Calculations on Al<sub>2</sub>Pd<sub>5</sub>ScY<sub>2</sub> (P4/mbm, No. 127) with r2SCAN meta-GGA yield a CIELAB lightness of 74, an a* coordinate in CIELAB color space of 4, a CIELAB b* of 20 and a C* value in CIELAB color space of 20.

With r2SCAN meta-GGA, we obtain for Rh<sub>5</sub>Sr<sub>2</sub>As<sub>4</sub> (Fmmm, No. 69) a Sr 4d partial density of states at the Fermi level per eV per Sr atom of 0.25, a Rh 4d partial density of states at the Fermi level per eV per Rh atom of 0.54, an As 4s partial density of states at the Fermi level per eV per As atom of 0.024 and an As 4p partial density of states at the Fermi level per eV per As atom of 0.38.

Calculations on Co<sub>4</sub>TaHf (F-43m, No. 216) with r2SCAN meta-GGA yield a net magnetization of 0.71 T and a spin polarization at E<sub>F</sub> of 43 %.

With r2SCAN meta-GGA, we obtain for Sn<sub>4</sub>Pd<sub>2</sub>Sr<sub>3</sub> (C2/m, No. 12) a K<sub>0</sub> of 52 GPa.

With r2SCAN meta-GGA, we obtain for SrRaO<sub>2</sub> (R-3m, No. 166) a principal component of the electric field gradient at the radium site of -25.4 ×10²¹ V/m², an EFG asymmetry parameter η at the Ra site of 0.00, a principal component of the electric field gradient at the strontium site of 3.82 ×10²¹ V/m², an EFG asymmetry parameter η at the Sr site of 0.00, a size of the Sr NMR quadrupolar coupling C<sub>Q</sub> of 28.2 MHz and a highest-frequency Sr NQR line of 4.70 MHz.

With r²SCAN+rVV10, we obtain for In<sub>2</sub>Zn<sub>3</sub>Te<sub>6</sub> (R3, No. 146) an effective mass of holes in the a–b plane of 1.1 m_e and a m<sub>h</sub>* along c of 0.72 m_e.

Calculations on AuCuSeS<sub>3</sub> (P2<sub>1</sub>/m, No. 11) with r²SCAN shifted to the HSE06 gap yield a n<sub>∞</sub> of 3.38, an electronic contribution to the dielectric constant of 11.4, an index of refraction at 589 nm of 4.08, a long-wavelength birefringence of 0.678, a birefringence Δn at 589 nm of 0.666 and a photon energy at which the direct absorption coefficient reaches 1 μm⁻¹ of 1.65 eV.

Calculations on PuLiRb<sub>2</sub>I<sub>5</sub> (Cmc2<sub>1</sub>, No. 36) with r²SCAN+U yield a principal component of the electric field gradient at the lithium site of 0.089 ×10²¹ V/m², an EFG asymmetry parameter η at the Li site of 0.45, a size of the Li NMR quadrupolar coupling C<sub>Q</sub> of 0.086 MHz and a highest-frequency Li NQR line of 0.044 MHz.

With r2SCAN meta-GGA, we obtain for RhBaGe<sub>3</sub> (I4mm, No. 107) a spectral reflectance R(λ) at 450 nm of 47 %, a spectral reflectance R(λ) at 550 nm of 41 %, a spectral reflectance R(λ) at 633 nm of 57 % and a spectral reflectance R(λ) at 650 nm of 59 %.

Calculations on AgIr<sub>2</sub>Mg<sub>8</sub> (C2/m, No. 12) with r2SCAN meta-GGA yield a K<sub>0</sub> of 63 GPa.

Calculations on TiV4Mo5 (P4/mmm) with r2SCAN meta-GGA yield a spectral reflectance R(λ) at 450 nm of 56 %, a spectral reflectance R(λ) at 550 nm of 60 %, a spectral reflectance R(λ) at 633 nm of 59 % and a spectral reflectance R(λ) at 650 nm of 59 %.

With r2SCAN meta-GGA, we obtain for VMgB<sub>3</sub> (Cmcm, No. 63) a principal component of the electric field gradient at the magnesium site of -0.44 ×10²¹ V/m², an EFG asymmetry parameter η at the Mg site of 0.41, a size of the Mg NMR quadrupolar coupling C<sub>Q</sub> of 2.11 MHz, a highest-frequency Mg NQR line of 0.615 MHz, a principal component of the electric field gradient at the vanadium site of 2.91 ×10²¹ V/m² and an EFG asymmetry parameter η at the V site of 0.82.

Calculations on Sn<sub>2</sub>InCu (R3m, No. 160) with r2SCAN meta-GGA yield a number of electrons in occupied 3d states per Cu atom of 9.7, a Cu 3d-band center vs. E<sub>F</sub> (occupied states) of -3.54 eV, a number of electrons in occupied 5s states per In atom of 1.4, an In 5s-band center vs. E<sub>F</sub> (occupied states) of -4.55 eV, a number of electrons in occupied 5p states per In atom of 1.6 and an In 5p-band center vs. E<sub>F</sub> (occupied states) of -3.66 eV.

With r2SCAN meta-GGA, we obtain for Zn<sub>2</sub>Ag<sub>10</sub>Ba (Fmmm, No. 69) an atomic volume of 19.2 Å3/atom.

With r2SCAN meta-GGA, we obtain for CaSeO<sub>4</sub> (Cmce, No. 64) an electron DOS mass m<sub>de</sub> of 0.58 m_e, a conduction-band effective DOS at room temperature of 1.1e+19 per cm³, an E<sub>CB2</sub> − E<sub>CB1</sub> of 0.95 eV, a valence-band hole effective mass of 4.1 m_e, a density-of-states mass m<sub>d</sub>* for holes of 4.4 m_e and a valence band effective density of states N<sub>v</sub> at room temperature of 2.3e+20 per cm³.

Calculations on BaMgSnAs2 (Cmc21) with r²SCAN+rVV10 yield an energy separation between the two highest valence bands of 0.00 eV.